Calculated properties

When an O atom (bonded to 1 In and 3 Zn; 2.74 Å from the defect) at interstitial H (charge -1; as a hydroxyl; nearest metals Zn at 2.4 Å, Zn at 2.5 Å, Zn at 2.5 Å, Ga at 2.7 Å and In at 2.8 Å) in a-InGaZnO (In:Ga:Zn = 5:1:6) is calculated with r²SCAN (remark: not checked against measurements; a learned potential made the glass; it may ionize in a larger cell; metals trap two of the electrons, and in HSE06 such forms are almost never as stable as charge +1; includes a lasting rearrangement of the glass; without the cell's charged background, about 0.2 eV higher per unit of positive charge; with the core hole its sign may differ), the O 1s XPS binding energy shift (initial-state approximation) referenced to the mean of all O sites in the defect-free film is -0.10 eV and the initial-state O 1s core-level shift (CLS) from the same atom's binding energy in the pristine structure is -0.19 eV.

We ran r2SCAN-D4//ωB97X-D3(BJ) on the gas-phase ion-pair formation e⁻ + InH(OH2) → In(OH2)⁺ + H⁻ + e⁻ (remark: not checked against measurements) and found that its E$_{th}$ (thermochemical, 0 K) is 7.04 eV.

We ran optB88-vdW//rev-vdW-DF2 on the reaction of adsorbed MoF$_5$ with adsorbed H to form adsorbed MoF$_4$ and adsorbed HF on the Si-terminated (110) facet of Mo$_3$Si (remark: this method puts whole depositions too far uphill; a bond is so stretched that an adsorbate may be little more than its pieces) and found that its ΔE$_{rxn}$ (species adsorbed separately) is 0.33 eV.

We ran PBEsol on r2SCAN+rVV10 geometries on TiO$_2$ (anatase, 12 f.u.) with 2 of the Ti sites occupied by Er and 1 of the O sites vacant (space group P1, fully optimized lattice, most stable atomic arrangement found, axes referred to ideal anatase with a ≤ b) (remark: this method missed its lab check) and found that its optical relative permittivity parallel to a is 5.85, its high-frequency relative permittivity ε$_∞$ in the b direction is 5.34 and its ε$_∞$ along c is 5.36.

When the dissociation of adsorbed CCOH into adsorbed CCO and H on Cu(111) is calculated with rev-vdW-DF2 (remark: this method missed its lab check), the activation energy (E$_a$) relative to the adsorbed reactant state is 0.59 eV.

We ran HSE06 (relaxed in HSE06) on an interstitial O2 molecule in amorphous Ga-Zn oxide (Ga:Zn = 1:2) (at a site beside a void where it rests at charge 0 as a triplet O2 molecule, with O bonded to no metal, and O bonded to Zn at 2.48 Å) (remark: a learned potential made the glass; not checked against measurements, and a related check on crystals missed; one site in one model; includes a lasting rearrangement of the glass) and found that its E$_{CBM}$ - E(0/2-) is 0.72 eV, its E$_{CBM}$ - E(0/-) is 0.76 eV and its E$_{CBM}$ - E(-/2-) is 0.69 eV.

When an O atom (neighbours Ga at 1.80 Å (which has 4 O), Zn at 1.87 Å (4 O), Zn at 1.96 Å (3 O); 2.47 Å from the defect) at an O vacancy holding one H (charge +1; as H on metal; the missing O was bonded to 1 In, 1 Ga and 2 Zn; nearest metals In at 2.0 Å, Zn at 2.3 Å, Zn at 2.4 Å, Ga at 2.7 Å and Zn at 3.5 Å) in amorphous In-Ga-Zn oxide (In:Ga:Zn = 1:1:2) is calculated with r²SCAN (remark: not checked against measurements; a learned potential made the glass; includes a lasting rearrangement of the glass; without the cell's charged background, about 0.2 eV higher per unit of positive charge; with the core hole its sign may differ), the O 1s XPS binding energy shift (initial-state approximation) referenced to the mean of all O sites in the defect-free film is 0.22 eV and the initial-state O 1s core-level shift (CLS) from the same atom's binding energy in the pristine structure is -0.58 eV.

We ran r2SCAN ΔSCF on a Ga atom (neighbours O at 1.80, 1.83, 1.86 and 1.87 Å; nearest metal Zn at 2.92 Å; 2.41 Å from the defect) at interstitial H (charge +1; as a hydroxyl; nearest metals Ga at 2.4 Å, In at 2.7 Å, Ga at 2.8 Å, Zn at 2.9 Å and Ga at 2.9 Å) in a-InGaZnO$_4$ (low density, 5.53 g/cc) (remark: not checked against measurements; a learned potential made the glass; without the cell's charged background, about 0.2 eV higher per unit of positive charge) and found that its core-electron binding energy shift ΔCEBE of Ga 2p from the Ga mean in the defect-free film is 0.29 eV.

When the reaction Hf(C2H5)* + 3 Cl* → Hf vacancy + HfCl3(C2H5)(g) at a top Hf atom (originally bonded to 4 O and 3 Cl) on chlorinated monoclinic HfO2(-111), with 9.2 Cl per nm² (1.31 nm² cell) is calculated with ωB97M-V//r2SCAN+rVV10 (remark: not checked against measurements; includes the strain of a crowded layer; may include a rearrangement of the surface), the energy to desorb the etch product is 1.89 eV.

When a full inhibitor layer of butylphosphonic acid (bound by BuPO3H2 + OH* → PC4H10O3* + H2O) on amorphous SiO2 with 4.1 OH per nm² (1.45 nm² cell, 3.4 molecules per nm²) is calculated with r2SCAN+rVV10 (remark: this method missed its lab check on layers' densities and losses; one patch of a glass that a learned potential made; the reference surface relaxed to a lower form; the slab has a lower form), the mean reaction energy, ΔE$_{rxn}$, per molecule is -0.73 eV and the reaction energy for refilling the vacancy left by the most weakly bound molecule is -0.67 eV.

We ran B2GP-PLYP-D3(BJ)//ωB97X-D3(BJ) on the gas-phase dissociation BMe3(NH3) → BMe2(NH3) + CH3 (remark: not checked against measurements) and found that its dissociation energy at 0 K is 4.05 eV.

When RuF$_2$_ads → RuF_ads + F_ads on aluminum-terminated RuAl(100) is calculated with harmonic transition-state theory on RPBE//rev-vdW-DF2 (remark: the barrier may be too low, as DFT didn't follow the whole path; an earlier saddle may be higher), the log10 of the rate constant of the forward reaction in s⁻¹ at 200 °C is 12.4, the log10 of the rate constant of the forward reaction in s⁻¹ at 300 °C is 12.6, the log10 of the rate constant of the forward reaction in s⁻¹ at 400 °C is 12.7 and the log10 of the backward rate constant in site⁻¹ s⁻¹ at 300 °C and unit coverages is 5.6.

We ran ωB97M-V//r2SCAN+rVV10 on the reaction Mo(CO)6 → Mo(CO)5* + CO at a full inhibitor layer of hexafluoroacetylacetone (enol) (bound by Hhfac + NH2* → C5HO2F6* + NH3; 1.7 per nm²), less one molecule per cell, on NH$_2$/NH-terminated amorphous Si$_3$N$_4$ (4.3 NH$_2$/nm², 4.3 NH/nm²) (surface cell area 1.16 nm²) (remark: not checked against measurements; its edge-sharing tetrahedra may be unusually reactive; one patch of a glass that a learned potential made; the slab has a lower form) and found that its transition-state energy relative to the separated reactants is 0.79 eV, its activation barrier from the adsorbed state is 1.58 eV, its shift of the transition-state energy by the inhibitor, inhibited less uninhibited surface, each at its best site is 0.22 eV, its final-state energy with products adsorbed, relative to reactants at infinite separation is 0.02 eV and its ΔE$_{rxn}$ (separated reactants → separated products) is 0.17 eV.

When O interstitial in amorphous In-Ga-Zn-O (In:Ga:Zn = 5:1:3) (at a site where it rests at charge 0 as a peroxide ion, with O bonded to Ga at 2.03 Å, Zn at 2.14 Å, In at 2.37 Å, and O bonded to Zn at 2.13 Å, Zn at 2.21 Å, In at 2.31 Å) is calculated with r²SCAN (remark: a learned potential made the glass; not checked against measurements, and a related check on crystals missed; a single hole may be bound too weakly; one site in one model), the E$_{CBM}$ - E(0/-) is 0.39 eV, the E$_{CBM}$ - E(-/2-) is 0.61 eV, the E(0/-) - E$_{VBM}$ is 0.71 eV and the E(-/2-) - E$_{VBM}$ is 0.49 eV.

We ran r2SCAN+rVV10 on the reaction H* + H* → H2(g) (recombinative desorption) at the two atoms of one dimer (Si-H and Si-H) on otherwise uncovered Si(001)-2×1 surface, one P atom buried just below the reacting site (2.36 nm² supercell) (remark: this method missed its lab check on barriers) and found that its activation barrier is 2.65 eV and its reverse barrier height with respect to the products in their adsorbed state is 0.56 eV.

We ran transition-state theory on r2SCAN+rVV10 on the reaction HfCp(OMe)3 → C8H13HfO3* + H* (by C-H scission; HfCp(OMe)3 = (cyclopentadienyl)trimethoxohafnium) at a full inhibitor layer of aniline (bound by aniline → C6H6N* + ½ H2; 2.0 per nm²) on clean W(110) surface (cell footprint 1.48 nm², gas pressure set to 10 Pa) (remark: not checked against measurements; assumes that the H is carried off; with estimated vibrations) and found that its log10 of the net rate per site in s⁻¹ at 150 °C, ignoring competing reactions is 1.0, its log10 of the net rate per site in s⁻¹ at 250 °C, ignoring competing reactions is -0.6 and its log10 of the net rate per site in s⁻¹ at 350 °C, ignoring competing reactions is -1.7.

When the reaction MoO(CH3)* → MoO* + CH3* on Mo(110) is calculated with r2SCAN+rVV10//rev-vdW-DF2 (remark: the same calculation in rev-vdW-DF2 missed its lab check), the activation energy (E$_a$) relative to the adsorbed reactant state is 0.39 eV.

When the band of the wag of NH2 bonded to N and Ru (one mode per cell) at the reacting site after the step N2H4 → NHNH2* + H* (N2H4 dissociates at a bond to H) on clean Ru(0001) surface (1.0 nm² surface cell) is calculated with r2SCAN+rVV10 (remark: such values missed their lab check in r2SCAN+rVV10; the product may have lower forms), the harmonic normal-mode frequency is 1060 cm-1 and the harmonic frequency ω of the deuterated analog (D for H) is 780 cm-1.

When Br-substituted rutile TiO$_2$(110) (initially bare, 3.5 O/nm² replaced, 2 Br per O) (1.15 nm² supercell) is calculated with r2SCAN+rVV10 (remark: from a provisional projection; sensitive to the slab's thickness), the mean ICOHP of the intact Ti–O back bonds before modification, for surface Ti bonded to 1 Br of the added atoms is -4.24 eV and the avg. ICOHP (Ti–O back bonds, intact), after modification, surface Ti bound to 1 added Br is -4.06 eV.

We ran DLPNO-CCSD(T)/CBS//B3LYP-D4 plus ωB97M-V/SMD solvation on hydrolytic cleavage of the silicon–oxygen bond of the SiO$_2$ model compound Si(OH)F$_2$-OSiH$_3$ facilitated by aqueous HF (microsolvated by 3 extra waters, 1 mol/L etchant, associative route) (remark: this method missed its lab check) and found that its effective activation Gibbs energy at 25 °C (maximum rise above the lowest preceding minimum, reactants included) is 65.1 kJ/mol and its lg(k/s⁻¹) per bond from Eyring theory at 25 °C and c(etchant) = 1 mol/L is 1.4.

We ran HSE06 on r2SCAN geometries on a Zn atom (bonded to 4 O; to 3 O without the defect; 3.25 Å from the defect) at an O vacancy (charge +2; the missing O was bonded to 4 Zn; nearest metals Zn at 1.9 Å, Zn at 2.4 Å, Zn at 2.7 Å, Zn at 2.8 Å and Ga at 3.1 Å) in amorphous Ga-Zn-O with Ga:Zn = 1:5 (remark: such values missed their lab check; a learned potential made the glass; includes a lasting rearrangement of the glass) and found that its ⁶⁷Zn quadrupole coupling C_Q (eQV_zz/h) is 19.3 MHz.

We ran ωB97M-V//ωB97X-D3(BJ) on the gas-phase protolysis AlH(CH3)2 + CH3OH → AlH(CH3O)(CH3) + CH4 and found that its κ$_{Eck}$ at 100 °C for the highest-lying TS is 1, its κ$_{Eck}$ at 200 °C for the highest-lying TS is 1, its κ$_{Eck}$ at 300 °C for the highest-lying TS is 1 and its κ$_{Eck}$ at 400 °C for the highest-lying TS is 1.

When the gas-phase dissociative ionization e⁻ + AlMe2(NMe2) → AlMe(NMe2)⁺ + CH3 + 2 e⁻ is calculated with CCSD(T)//ωB97X-D3(BJ) (remark: not checked against measurements), the E$_{th}$ (thermochemical, 0 K) is 9.83 eV.

We ran r²SCAN on a N interstitial in tantalum carbide (Fm$\bar{3}$m) (N at its preferred site, with 1 C in its coordination shell) and found that its QTAIM atomic charge q(N) is -1.52 e and its volume of the N atom's Bader basin is 8.1 Å³.